Calculations on cadmium perrhenate (CdRe2O8) in P-3m1 with r2SCAN+rVV10 yield a formation energy of -1.71 eV per atom.
With DFT (r2SCAN), we obtain for Sc3Y in Cmcm a formation energy of 0.03 eV per atom.
With r2SCAN+rVV10, we obtain for LuZr2Ti3CuTe2 in Amm2 a formation energy of -0.57 eV per atom.
With r2SCAN+rVV10, we obtain for Br5Ca4Sb in C2/m a formation energy of -2.03 eV per atom.